First-principles data

compound; symmetry; case; method; calculated band gap [eV]; experimental value
delafossite silver indium oxide; R3̄m, #166; r2SCAN-optimized structure; PBEsol-1/2; 1.8; band gap = 1.92 eV (α, delafossite)